According to transition-state theory on HSE06-D3(BJ)//r2SCAN+rVV10, the reaction N-H* + MoOCl4 → N-MoOCl3* + HCl on amorphous Si2N2O substrate exposing 1.7 NH2, 3.4 OH and 3.4 NH sites per square nanometer (supercell area 1.18 nm², p_gas = 10 Pa) (remark: r2SCAN+rVV10 missed its lab check on sticking probabilities; a lower path may exist; its edge-sharing tetrahedra may be unusually reactive; one patch of a glass that a learned potential made; other bonds change too; the slab has a lower form; with estimated vibrations) has a log10(r_net / s⁻¹) per site at 150 °C, competing reactions neglected of 0.7, a log10(r_net / s⁻¹) per site at 250 °C, competing reactions neglected of 0.8, a log10(r_net / s⁻¹) per site at 350 °C, competing reactions neglected of 0.5 and a log10(r_net / s⁻¹) per site at 450 °C, competing reactions neglected of 0.2. At the transition-state theory on HSE06-D3(BJ)//r2SCAN+rVV10 level, the reaction O-[C4H12NSi]* + HfCp2Cl2 → O-Hf(C5H5)2Cl* + [C4H12NSi]Cl (HfCp2Cl2 = dichlorobis(cyclopentadienyl)hafnium) at a full inhibitor layer of bis(dimethylamino)dimethylsilane (bound by SiMe2(NMe2)2 + H* → SiC4H12N* + C2H7N; 1.7 per nm²), less one molecule per cell, on amorphous HfO2 with 6.7 OH per 100 Å² of surface (supercell area 1.19 nm², p_gas = 10 Pa) (remark: not checked against measurements; an unconfirmed saddle; one patch of a glass that a learned potential made; with estimated vibrations) shows a log10(r_net / s⁻¹) per site at 150 °C, competing reactions neglected of -19.5, a log10(r_net / s⁻¹) per site at 250 °C, competing reactions neglected of -13.3 and a log10(r_net / s⁻¹) per site at 350 °C, competing reactions neglected of -10.5. According to transition-state theory on r2SCAN+rVV10, the reaction O-[C4H12NSi]* + Hf(MeCp)2Me2 → O-Hf(MeCp)2Me* + [C4H12NSi]Me (Hf(MeCp)2Me2 = dimethylbis(methylcyclopentadienyl)hafnium) at a full inhibitor layer of bis(dimethylamino)dimethylsilane (bound by SiMe2(NMe2)2 + H* → SiC4H12N* + C2H7N; 2.1 per nm²) on amorphous SiO2 with 4.1 OH per 100 Å² of surface (supercell area 1.45 nm², p_gas = 10 Pa) (remark: not checked against measurements; a higher saddle may lie on the way; from a constrained structure, not a true saddle; one patch of a glass that a learned potential made; the slab has a lower form; with estimated vibrations) has a log10(r_net / s⁻¹) per site at 150 °C, competing reactions neglected of -26.7, a log10(r_net / s⁻¹) per site at 250 °C, competing reactions neglected of -22.2 and a log10(r_net / s⁻¹) per site at 350 °C, competing reactions neglected of -19.1. At the transition-state theory on HSE06-D3(BJ)//r2SCAN+rVV10 level, the reaction O-H* + MoCl5 → O-MoCl4* + HCl at a full inhibitor layer of bis(dimethylamino)dimethylsilane (bound by SiMe2(NMe2)2 + H* → SiC4H12N* + C2H7N; 1.4 per nm²) on Cu2O(100) with 5.6 bridging OH/nm² (model of native copper oxide) (supercell area 1.43 nm², p_gas = 10 Pa) (remark: not checked against measurements; an unconfirmed saddle; its electronic state is in doubt; with estimated vibrations) shows a log10(r_net / s⁻¹) per site at 250 °C, competing reactions neglected of 4.0, a log10(r_net / s⁻¹) per site at 400 °C, competing reactions neglected of 4.1 and a log10(r_net / s⁻¹) per site at 550 °C, competing reactions neglected of 4.0.